Simulation summary

The bound vacancy–hydrogen pair in cubic palladium (Pd) (Fm-3m) (vacancies in thermal equilibrium, H2 partial pressure of 1 bar, neglecting compound formation) was studied in PBEsol on rescaled r2SCAN geometries (remark: not checked against measurements; run without spin, though r2SCAN would give the crystal moments), where its log10 of the equilibrium concentration of dissolved H in atoms per host atom at 100 °C equals -15.3, its log10 of the equilibrium concentration of dissolved H in atoms per host atom at 400 °C equals -9.6 and its log10 of the equilibrium concentration of dissolved H in atoms per host atom at 800 °C equals -6.9. A hydrogen interstitial defect in orthorhombic titanium disilicide (TiSi2) (Cmcm) (in equilibrium with H2 at 1 bar, compound phases excluded) was studied in r2SCAN+rVV10 on rescaled r2SCAN geometries (remark: not checked against measurements), where its log10 of the equilibrium concentration of dissolved H in atoms per host atom at 100 °C equals -18.6, its log10 of the equilibrium concentration of dissolved H in atoms per host atom at 400 °C equals -11.8 and its log10 of the equilibrium concentration of dissolved H in atoms per host atom at 800 °C equals -8.6. A hydrogen interstitial defect in hexagonal vanadium disilicide (VSi2) (P6_222) (in equilibrium with H2 at 1 bar, compound phases excluded) was studied in PBEsol on rescaled r2SCAN geometries (remark: not checked against measurements), where its log10 of the equilibrium concentration of dissolved H in atoms per host atom at 100 °C equals -13.8, its log10 of the equilibrium concentration of dissolved H in atoms per host atom at 400 °C equals -9.3 and its log10 of the equilibrium concentration of dissolved H in atoms per host atom at 800 °C equals -7.2. Within r2SCAN+rVV10 on rescaled r2SCAN geometries, the bound vacancy–hydrogen pair in cubic gold (Au) (Fm-3m) (vacancies in thermal equilibrium, H2 partial pressure of 1 bar, neglecting compound formation) (remark: not checked against measurements) is found to have a log10 of the equilibrium concentration of dissolved H in atoms per host atom at 100 °C of -17.4, a log10 of the equilibrium concentration of dissolved H in atoms per host atom at 400 °C of -10.7 and a log10 of the equilibrium concentration of dissolved H in atoms per host atom at 800 °C of -7.6.